DFT results

r²SCAN gives the (100) surface of Rb2NiCl5 (space group I4mm) (17.6 Å film) a maximum atom-resolved spin moment of 0.867 μ_B.
EV93 gives a (100) slab of LaAu2Ag2 (space group I4/mmm) (4.0 Å film) a N(E) within ~0.2 eV of EF of 0.860 states/eV per atom.
LDA predicts that a F atom occupying a N lattice site (next to 6 Mo) in NbMo2CrN4 (space group P3m1) (1 in 16) (remark: doubtful: it includes the strain energy of another functional's geometry) has an energy of substitution of 1.54 eV.
TASK gives TiAu3Zn2 (space group P4/mmm) a N(E) within ~0.4 eV of EF of 0.373 states/eV per atom, a near-EF spin polarization of 15.30 % and a maximum atom-resolved spin moment of 1.042 μ_B.
PBEsol predicts that Rb3TaS2Se2 (space group Fmm2) has a formation enthalpy of -1.17 eV/atom.
PBEsol predicts that a (001) slab of TiPdP (space group Pnma) (14.6 Å film) has a calculated VBM–CBM gap of 0.00 eV.
HSE03 gives Ge substituting for As in Cs2Al2As2O9 (space group P-1) (1 in 4) a calculated largest Eg near the Fermi energy of 3.224 eV, a calculated energy of the lowest unoccupied state relative to the highest occupied state of 2.303 eV, a net μ_spin per cell of 1 μ_B and a maximum atom-resolved spin moment of 0.792 μ_B.
HSE06 predicts that a neutral vacancy on the Ag sublattice in Ca2Pd3Ag (space group R-3m) (24-atom cell) has a N(E) within ~0.4 eV of EF of 0.339 states/eV per atom.
GAM gives a neutral Ca self-interstitial in Ca2MgPd3Sb4 (space group P-4m2) (30-atom cell) a N(E) within ~0.4 eV of EF of 0.343 states/eV per atom.
MACE-MPA-0 (machine-learned potential) predicts that a neutral Zn-on-Pt antisite (site 1 of 3) in Pt5Zn3 (space group Cmmm) (32-atom cell, Pt-rich) has a ΔEf of 0.39 eV.
HSE06 predicts that TaMo23Ir8 (space group I-4m2) has a N(E) within ~0.4 eV of EF of 0.835 states/eV per atom.
r²SCAN gives Au substituting for Pt in TiCo2Pt (space group P4/mmm) (25% Au) a N(E) within ~0.4 eV of EF of 0.487 states/eV per atom, a near-EF spin polarization of -79.57 %, a net μ_spin per cell of 6.425 μ_B and a maximum atom-resolved spin moment of 1.328 μ_B.